At the DD-r2SCANH level, a Sᵢ (q = 0) center in SrAg₂SnS₃Se [P1] (32-site supercell) shows a calculated widest gap near the Fermi level of 1.592 eV and a calculated gap between filled and empty levels of 1.592 eV.